Computed values

formula  symmetry  case  functional  remark  apparent charge-carrier density from the modulus of the mean Hall constant at 295 K [×10²² cm⁻³]  Hall mobility at 295 K normalized to a 1 nm mean free path [cm²/(V s)]
CaCu9Cd2  P4/mbm  r2SCAN structure  PBEsol + Boltzmann transport with a constant mean free path  the same calculation in r2SCAN missed its lab check  6.08  0.930